Calculated properties

We ran r2SCAN+rVV10 on a surface Co atom (bonded to 7 Si, and to Ga of the adsorbate; 0.6 Å below the adsorbate-free surface's top heavy atom) beside reacted GaEt3 (split into C4H10Ga (on Co and Si) and C2H5 (on Si)) on uncovered (111) face of CoSi2 with a terminal silicon–cobalt–silicon trilayer (coverage 0.91 per nm²) (remark: other products may be lower) and found that its shortest Co-Si bond distance is 2.24 Å, its longest Co–Si bond length is 2.36 Å and its surface–adsorbate Co–Ga bond length is 2.52 Å.